DFT results

formula, symmetry, functional, result
monoclinic AsHK4, C2/c, r²SCAN+rVV10, me* (DOS) 1.2 m₀; effective conduction band density of states (300 K) 3.5e+19 cm⁻³; CB1–CB2 separation 0.59 eV; effective hole mass 3.5 m₀; hole density-of-states effective mass 7.3 m₀; NV (300 K) 5e+20 cm⁻³
Ti3Te2, I4/mmm, HSE, computed electronic band gap 0.00 eV
monoclinic Ba2GeSb2, P2_1/c, r²SCAN+rVV10, Sb 5s-band center vs. VBM (occupied states) -8.56 eV; occupation n_5p per Sb atom 4.3; Sb 5p-band center vs. VBM (occupied states) -1.67 eV
orthorhombic Cu2ScZn5, Immm, r²SCAN, occupation n_3d per Sc atom 2.2; normalized first moment of the occupied Sc 3d projected density of states about EF -1.78 eV; occupation n_3d per Cu atom 9.8; normalized first moment of the occupied Cu 3d projected density of states about EF -3.35 eV; occupation n_3d per Zn atom 10; normalized first moment of the occupied Zn 3d projected density of states about EF -7.57 eV